Simulation summary

We ran r2SCAN on r2SCAN+rVV10 geometries on a C atom (in CO2; bonded to 2 O, and to N of the surface) of reacted CO2 (turned into CH2NO2 (with NH2 from the slab, on Al)) on AlN(0001) with 0.75 ML NH₂ and 0.25 ML NH₃ together capping every top Al atom (adsorbed at an areal density of 1.00/nm²) (remark: the slab has an unscreened polarization field; other products may be lower; less sure, as electrons probably drifted into a level that the hole pulls down) and found that its atoms-in-molecules (AIM) charge on C with the core vacancy present and its charge counted is 0.77 e and its increase in the adsorbate's Bader electron population with the core hole (an overestimate of the charge transfer) is 0.98.
We ran transition-state theory on RPBE//r2SCAN+rVV10 on the reaction NH2* → NH* + H* (decomposition of an adsorbed fragment; the group's H moves to a surface C atom that is bonded to its site) at two bonded surface atoms (C-NH2 and bare C) on otherwise H-covered diamond(110) (periodic cell with a 1.07 nm² cross section) (remark: r2SCAN+rVV10 missed its lab check on barriers) and found that its lg(k/s⁻¹) for passage through the transition state at 700 °C is 5.4, its lg(k/s⁻¹) for passage through the transition state at 900 °C is 6.7 and its lg(k/s⁻¹) for passage through the transition state at 1100 °C is 7.7.